First-principles data

Compound & Space group & System & Theory & Remark & Result \\
\hline
orthorhombic IrRh$_2$Al$_4$ & Cmmm & - & DFT (LDA) & - & D(E) averaged from about 0.2 eV below to about 0.2 eV above E$_F$ 0.379 states/eV per atom \\
rhombohedral NbZrSnSe$_6$ & R3 & - & BEEF-vdW & - & D(E) averaged from about 0.2 eV below to about 0.2 eV above E$_F$ 0.297 states/eV per atom \\
tetragonal Ag$_4$Co & I4/m & - & AM05 & - & D(E) averaged from about 0.2 eV below to about 0.2 eV above E$_F$ 0.910 states/eV per atom; spin polarisation in the vicinity of the Fermi level -69.42 %; maximum spin magnetic moment on a single atom 1.731 Bohr magnetons \\
tetragonal CaMg$_2$Cd$_2$ & I4/mmm & at the lattice parameters of CaMg$_2$Zn$_2$ & DFT-r2SCAN & - & D(E) averaged from about 0.2 eV below to about 0.2 eV above E$_F$ 0.488 states/eV per atom \\
tetragonal SrAuIn$_2$Ge & I4mm & +1% axial strain along [110] at fixed cross-section & DFT (LDA) & - & D(E) averaged from about 0.2 eV below to about 0.2 eV above E$_F$ 0.251 states/eV per atom; E(ε) − E(0) 0.784 meV per atom; σ (uniaxial, tension positive) 1.024 GPa \\
rhombohedral SnSTe & R$\bar{3}$m & - & r²SCAN+D3(BJ) & - & D(E) averaged from about 0.2 eV below to about 0.2 eV above E$_F$ 0.248 states/eV per atom \\
hexagonal Au$_3$Ag$_2$In & P$\bar{6}$m2 & - & DFT (LDA) & - & D(E) averaged from about 0.2 eV below to about 0.2 eV above E$_F$ 0.281 states/eV per atom \\
monoclinic MoCu & P2$_1$/m & at the lattice parameters of MoAg & DFT-HSE06 & - & D(E) averaged from about 0.2 eV below to about 0.2 eV above E$_F$ 0.422 states/eV per atom \\
orthorhombic Ti$_3$W$_2$Zn & Cmmm & - & WC & - & D(E) averaged from about 0.2 eV below to about 0.2 eV above E$_F$ 0.985 states/eV per atom \\
Mo2NiGa & F-43m & - & DFT-HSE06 & doubtful: a missing or small moment may come from starting with too little spin, or none & D(E) averaged from about 0.2 eV below to about 0.2 eV above E$_F$ 0.668 states/eV per atom; mean Fermi velocity ⟨v$_F$⟩ 3.508 10⁵ m/s \\
tetragonal Sc$_3$Pd$_2$Au & P4/mmm & at the lattice parameters of Sc$_3$Pd$_2$Cu & SG4 & - & D(E) averaged from about 0.2 eV below to about 0.2 eV above E$_F$ 0.737 states/eV per atom \\
tetragonal Ir$_2$PdAl$_3$ & P4/mmm & - & DFT-r2SCAN & - & D(E) averaged from about 0.2 eV below to about 0.2 eV above E$_F$ 0.171 states/eV per atom; direction-averaged ω$_p$ 5.268 eV; ab-plane unscreened plasma frequency 4.756 eV; unscreened plasma frequency along c 6.165 eV; ρ × λ (directional average) 17.60 10⁻¹⁶ Ω m²; basal-plane resistivity scaling figure of merit (ρ$_{0λ}$) 20.43 10⁻¹⁶ Ω m² \\
rhombohedral Sn$_3$TeSe$_5$ & R3 & at the lattice parameters of Pt$_3$TeSe$_5$ & r²SCAN+D3(BJ) & - & D(E) averaged from about 0.2 eV below to about 0.2 eV above E$_F$ 0.184 states/eV per atom \\
VPd3 & Pm-3m & +2.4% biaxial strain in the (111) plane, other dimensions held & WC & not the ground state & D(E) averaged from about 0.2 eV below to about 0.2 eV above E$_F$ 1.272 states/eV per atom; mean Fermi velocity ⟨v$_F$⟩ 2.105 10⁵ m/s; spin polarisation in the vicinity of the Fermi level 86.55 %; maximum spin magnetic moment on a single atom 1.415 Bohr magnetons \\
rhombohedral HfInS$_2$ & R$\bar{3}$m & - & DFT-r2SCAN & - & D(E) averaged from about 0.2 eV below to about 0.2 eV above E$_F$ 0.389 states/eV per atom; mean Fermi velocity ⟨v$_F$⟩ 6.105 10⁵ m/s; direction-averaged ω$_p$ 4.327 eV; ab-plane unscreened plasma frequency 5.115 eV; unscreened plasma frequency along c 1.959 eV; ρ × λ (directional average) 18.78 10⁻¹⁶ Ω m² \\
cubic PdCu$_2$Al & F$\bar{4}$3m & - & DFT-HSE06 & - & D(E) averaged from about 0.2 eV below to about 0.2 eV above E$_F$ 0.266 states/eV per atom; mean Fermi velocity ⟨v$_F$⟩ 12.84 10⁵ m/s; Voigt–Reuss–Hill shear modulus 30.06 GPa; E$_{VRH}$ 84.35 GPa; elastic stiffness c11 149.8 GPa; elastic stiffness c12 143.0 GPa \\
tetragonal ordered Ta$_{0.5}$Nb$_{0.5}$Ni & P4/mmm & - & rSCAN & - & D(E) averaged from about 0.2 eV below to about 0.2 eV above E$_F$ 0.945 states/eV per atom; mean Fermi velocity ⟨v$_F$⟩ 3.972 10⁵ m/s \\
hexagonal WTiS$_2$Se$_2$ & P$\bar{6}$m2 & - & SCAN & - & D(E) averaged from about 0.2 eV below to about 0.2 eV above E$_F$ 0.146 states/eV per atom \\
NbMoPd & P4/nmm & - & PBEsol+SOC & - & D(E) averaged from about 0.2 eV below to about 0.2 eV above E$_F$ 0.691 states/eV per atom \\
monoclinic Cu$_3$AgIn & Cm & pressure: 10 GPa & DFT-r2SCAN & - & D(E) averaged from about 0.2 eV below to about 0.2 eV above E$_F$ 0.265 states/eV per atom \\
orthorhombic HfTi$_2$Au$_2$NiAl$_3$ & Amm2 & - & DFT-PBEsol & - & D(E) averaged from about 0.2 eV below to about 0.2 eV above E$_F$ 0.519 states/eV per atom; Voigt–Reuss–Hill shear modulus 59.20 GPa; E$_{VRH}$ 156.8 GPa; Poisson's ratio ν$_H$ in the Hill approximation 0.325; polycrystalline longitudinal sound velocity 4.968 km s⁻¹; speed of sound (shear waves, polycrystal) 2.531 km s⁻¹ \\
Ca3Mn2O5 & Immm & - & rVV10 & - & D(E) averaged from about 0.2 eV below to about 0.2 eV above E$_F$ 0.162 states/eV per atom; spin polarisation in the vicinity of the Fermi level -37.32 %; maximum spin magnetic moment on a single atom 2.980 Bohr magnetons \\
cubic CaCu$_5$ & F$\bar{4}$3m & - & DFT-HSE06 & - & D(E) averaged from about 0.2 eV below to about 0.2 eV above E$_F$ 0.405 states/eV per atom \\
monoclinic CuAgPb$_2$N$_2$O$_2$ & Pm & - & DFT-r2SCAN & - & D(E) averaged from about 0.2 eV below to about 0.2 eV above E$_F$ 0.197 states/eV per atom \\